With a learned potential, we obtain for amorphous Si₂₁.₄La₁₀.₇Al₃.₆O₆₄.₃ a density of 3.617 g/cm³, a number density of 67.76 atoms/nm³ and a mean coordination of the cations of 4.922.
Calculations on amorphous Fe54Co20P17B9 with DFT-r2SCAN (remark: a learned potential made the glass) yield a density of 7.241 g/cm³, a mean coordination of 11.8, a mean bond length of 2.484 Å and a formation energy of -0.107 eV/atom.
Calculations on amorphous Si₃₀.₃B₁.₇Zr₁.₇O₆₆.₄ with r2SCAN+rVV10 (remark: a learned potential made the glass) yield a density of 2.330 g/cm³, a Young's modulus of 64.0 GPa, a mean coordination of the cations of 3.98, a mean bond length of 1.630 Å and a formation energy of -2.98 eV/atom.
With a learned potential, we obtain for amorphous AsTeSe (atomic ratio As:Te:Se = 42:47.6:10.4) a density of 5.203 g/cm³, a number density of 31.21 atoms/nm³ and a mean coordination of 2.528.